Simulation summary

t-zirconium oxide, B substituting for O (BO) | HSE | distance between B and its nearest neighbor O in the +5 charge state: 1.45 Å | B dopant offset from the lattice site at q = +5: 2.20 Å | distance between B and its nearest neighbor Zr in the -3 charge state: 2.11 Å | B dopant offset from the lattice site at q = -3: 0.19 Å